Computed values

monoclinic rubidium zinc phosphate (RbZnPO4) (P21) by DFT-r2SCAN → stiffness matrix element C44 27.3 GPa, stiffness matrix element C55 23.1 GPa, stiffness matrix element C66 17.8 GPa, stiffness matrix element C15 2.8 GPa, stiffness matrix element C25 -6.1 GPa, stiffness matrix element C35 2.3 GPa
hexagonal Y3AgCd3Ga2 (P-62m) by DFT-r2SCAN → absorptive part of the interband relative permittivity at 0.5 eV 55, absorptive part of the interband relative permittivity at 0.75 eV 28, absorptive part of the interband relative permittivity at 1 eV 20, absorptive part of the interband relative permittivity at 1.25 eV 22, absorptive part of the interband relative permittivity at 1.5 eV 19, absorptive part of the interband relative permittivity at 2 eV 22
monoclinic Ca2Ni2Zn (C2/c) by DFT-r2SCAN → ρ × λ (worst axis) 26.0 ×10⁻¹⁶ Ω m²
C7H8Cu2N16 (P-1) by r²SCAN+rVV10 → average volume per atom 10.9 Å³/atom